Simulation summary

When the reaction Mo(NtBu)2(NMe2)2 → Mo(NtBu)2(NMe2)* + NMe2* (Mo(NtBu)2(NMe2)2 = bis(tert-butylimido)bis(dimethylamido)molybdenum) at a full inhibitor layer of bis(dimethylamino)dimethylsilane (bound by SiMe2(NMe2)2 → SiC4H12N* + C2H6N*; 1.3 per nm²) on clean W(110) surface (slab cell with a surface area of 1.48 nm²) is calculated with r2SCAN+rVV10 (remark: the inhibitors move aside, over an unknown barrier), the transition-state Mo–N distance (reacting atoms) is 2.94 angstrom and the transition-state N–W distance (reacting atoms) is 2.47 angstrom.

When the reaction [C2H2N3]* + Mo(CO)6 → [C2H2N3]Mo(CO)5* + CO at a full inhibitor layer of 1,2,4-triazole (bound by triazole + NH2* → C2H2N3* + NH3; 3.4 per nm²), less one molecule per cell, on amorphous Si₃N₄ surface with 4.3 NH₂ nm⁻² and 4.3 NH nm⁻² (slab cell with a surface area of 1.16 nm²) is calculated with r2SCAN+rVV10 (remark: one patch of a glass that a learned potential made; the slab has a lower form), the transition-state Mo–N distance (reacting atoms) is 2.94 angstrom and the transition-state Mo–C distance (reacting atoms) is 2.87 angstrom.